First-principles data

TASK predicts that a Si dangling bond (backed by three O) with added S near the interface of SiO2 on Si0.75Ge0.25(110) strained to Si (4.3 Å into the a-SiO2 from interface 2) (remark: one site in one model; shallow levels aren't counted; a lower structure may be missing) has a stable charge across the gap of Si0.75Ge0.25 of -1 e.